DFT results

Compound, Symmetry, Case, Theory, Remark, top zone-centre optical mode [cm-1]
MnNiO2, Cmmm, at 8 GPa, PBEsol, without LO-TO splitting, 478
In1 Ni3, #221, +1.2% uniaxial strain along [001], PBEsol, without LO-TO splitting, 257
Ca1 Cl1 Mg1 Sb1, #166, on the lattice of CaMgAsCl, HSE06+D3, without LO-TO splitting, 309
barium zinc oxide, #152, -3% uniaxial strain along [1-100], PET-MAD-S 1.6 (machine-learned potential), without LO-TO splitting, 654
ordered In0.25Ga0.75N, #6, -, PBEsol, without LO-TO splitting, 686
Pd1 Ta1, #129, -0.8% uniaxial strain along [100], SevenNet-0 (machine-learned potential), without LO-TO splitting, 188
Co1 Mn1, #221, "+3.6% biaxial strain in the (110) plane, other dimensions held", MEAM (force field), without LO-TO splitting, 217
L12 Pt3Sn, Pm-3m, +1% biaxial strain in the (111) plane, r2SCAN, without LO-TO splitting, 168